* sodium ferrite [I-42d, #122]: r2SCAN meta-GGA density ρ 3.46 g/cm3, ΔE vs. competing phases 12 meV/atom, cohesive energy 4.64 eV atom⁻¹; vs experiment: NaFeO2 (phase not stated): density 4.05 g/cm³